Lu-substituted polar orthorhombic Hf0.5Zr0.5O2 with Lu on 12.5% of cation sites and 3.12% of the O sites vacant to compensate it, stress-free, one quasi-random Hf14Zr14Lu4O62 cell, uniform polarization reversal with oxygen crossing the cation planes, through Pbcm | r2SCAN+rVV10 | cell volume per cation at the saddle point: 33.51 Å^3 | theoretical bandgap (at the transition state): 3.71 eV
sphalerite-type ZnO with Ti occupying 2.08% of the cation sublattice and compensating vacancies occupying 2.08% of it, stress-free, one quasi-random Zn46TiO48 cell | r2SCAN+rVV10 | volume per cation: 23.42 Å^3
vacancy-compensated N-doped ZrO2 (monoclinic, P21/c) with 3.12% N on anion sites and 1.56% vacancies on O sites, clamped to the polar phase's (001) plane at 0% biaxial strain, in its own lowest orientation, Zr32O61N2 cell | r2SCAN+rVV10 | volume per cation: 34.92 Å^3 | (σ_xx + σ_yy)/2 with z along the plane normal, tensile positive: -1.1 GPa
Sc-substituted polar orthorhombic Hf0.5Zr0.5O2 with Sc on 6.25% of cation sites and 1.56% of the O sites vacant to compensate it, clamped to the polar phase's (111) plane at -1% biaxial strain, in its own lowest orientation, one quasi-random Hf15Zr15Sc2O63 cell | r2SCAN+rVV10 | volume per cation: 33.14 Å^3 | (σ_xx + σ_yy)/2 with z along the plane normal, tensile positive: -3.8 GPa